When ScTiSbO6 in P21, No. 4 is calculated with r2SCAN+rVV10, the V/N is 11.2 A^3/atom.